[GGA-PBEsol] perovskite BaZrO3 with 1 Y and 1 Nb both substituting for Zr per 8 formula units, stress-free P4/m structure, most stable ordering found, pseudocubic frame with a ≤ b ≤ c (remark: the same calculation in r2SCAN+rVV10 missed its lab check): soft-mode frequency (E ∥ a) = 60 1/cm, soft TO mode frequency for E ∥ b = 60 1/cm, soft TO mode frequency for E ∥ c = 118 1/cm, a-axis soft-mode contribution normalized to the a-axis ionic dielectric constant = 0.77, soft-mode dielectric strength normalised to the sum over all polar phonons (E ∥ b) = 0.77, soft-mode share of the c-axis lattice permittivity = 0.41